DFT results

[r2SCAN on r2SCAN+rVV10 geometries] Si(100)-(2×1) with two H atoms per dimer, one at each end, reacted GeCl4 (split into Cl3Ge (on Si) and Cl (on Si)), coverage 0.85 per nm² (remark: other products may be lower): adsorbate-induced vacuum level shift relative to the adsorbate-free surface = 0.81 eV
[rev-vdW-DF2] amorphous SiO2 surface model (OH coverage = 4.1 nm⁻²), band of the bend of OH bonded to Si (mixed with the Si-O stretch of OH bonded to Si; 3 modes per cell) at the reacting site after the step O-H* + O-HfCl3* → (O)2HfCl2* + HCl (earlier: HfCl4 binds at O-H and loses Cl as HCl), 1.5 nm² cell (remark: not checked against measurements; one small patch, and a learned potential made the glass; the product may have lower forms; less sure, as it couples to atoms that were held): out-of-plane IR intensity per cell = 91 km/mol